According to HSE06, TiNb<sub>4</sub>Mo<sub>5</sub> in P4/mmm (remark: doubtful: it includes the strain energy of another functional's geometry) has an E<sub>f</sub> of -0.09 eV atom⁻¹.

At the r2SCAN level, Cd substituting for Pd (site 1 of 6) in Co4Pd3 in P3m1 (16.7% Cd) shows a D(E) averaged from about 0.4 eV below to about 0.4 eV above E<sub>F</sub> of 0.826 states/eV per atom, a spin polarization near the Fermi level of -66.42 %, a total magnetic moment per cell of 17.17 μ_B and a max. atomic spin moment m<sub>s</sub> of 2.185 μ_B.

According to HSE06, Mo substituting for Al in Al2O3 in Pbcn (12.5% Mo) has a lattice parameter along the a axis of 7.117 Å, a lattice parameter b of 4.872 Å, a lattice parameter c of 5.006 Å, a mean dopant–neighbour distance over the 6 closest atoms of 2.088 Å and a relative change in volume per atom of 4.891 %.

At the HSE06 level, the neutral O vacancy (site 3 of 3) in La<sub>2</sub>MoO<sub>6</sub> in P2<sub>1</sub>/c (calculated in a cell of 36 atoms) (remark: doubtful: two programs disagree under PBEsol) shows a total magnetic moment per cell of 2 μ_B and a max. atomic spin moment m<sub>s</sub> of 0.508 μ_B.